| Compound | Space group | Functional | Remark | Formation energy [eV atom⁻¹] |
|---|---|---|---|---|
| H4Hg2P2BrCl | Pmm2 | SCAN+rVV10 | doubtful: it includes the strain energy of another functional's geometry | -0.3 |
| Sn2H2Cl4 | P2_1/c | hybrid DFT (HSE06) | doubtful: it includes the strain energy of another functional's geometry | -0.6 |
| Ti2MoPt | P4/mmm | hybrid DFT (HSE06) | - | -0.7 |
| Co3Ti2Si | P6_3/mmc | optB86b-vdW | doubtful: it includes the strain energy of another functional's geometry | -0.6 |
| Sn6S2SeTe3 | C2/m | hybrid DFT (HSE06) | doubtful: it includes the strain energy of another functional's geometry | -0.3 |
| Si2H7N3O2 | P-1 | rVV10 | - | -0.2 |
| InAl3BAs5 | R3m | DFT (r2SCAN) | - | -0.3 |
| Ga5N3PAs | Imm2 | DFT (PBEsol) | - | -0.3 |